DFT results

Within r2SCAN meta-GGA, VTa₂HfC₂ (Pm, #6) (on the lattice of TiTa2VC2) is found to have an intrinsic resistivity at 300 K of 16 μΩ-cm.

Within DFT (PBEsol), ZnCuTi₄ (P4/mmm, #123) is found to have an intrinsic resistivity at 300 K of 66 μΩ-cm.

Within DFT (PBEsol), InPd₅Ge (P4/mmm, #123) is found to have an intrinsic resistivity at 300 K of 8 μΩ-cm.

CuNi₂Hf (I-4m2, #119) was studied in r2SCAN meta-GGA, where its intrinsic resistivity at 300 K equals 8 μΩ-cm.

Ga₃La (Pmmn, #59) was studied in DFT (PBEsol), where its intrinsic resistivity at 300 K equals 27 μΩ-cm.

Pd₂Ge (P4/nmm, #129) was studied in DFT (PBEsol), where its intrinsic resistivity at 300 K equals 32 μΩ-cm.

Al₃Co (Cmcm, #63) was studied in r2SCAN meta-GGA, where its intrinsic resistivity at 300 K equals 15 μΩ-cm.

ZrLuGe (P4/nmm, #129) was studied in r2SCAN meta-GGA, where its intrinsic resistivity at 300 K equals 44 μΩ-cm.

Within DFT (PBEsol), CuNiV₂ (P4/mmm, #123) is found to have an intrinsic resistivity at 300 K of 18 μΩ-cm.

Within r2SCAN meta-GGA, NiRuZrSi₂ (I-4m2, #119) is found to have an intrinsic resistivity at 300 K of 20 μΩ-cm.

gold was studied in DFT (PBEsol), where its intrinsic resistivity at 300 K equals 2 μΩ-cm. Experimentally, it has a resistivity of 2.35 μΩ cm (DC).

ScCaGe₂ (Amm2, #38) was studied in r2SCAN meta-GGA, where its intrinsic resistivity at 300 K equals 50 μΩ-cm.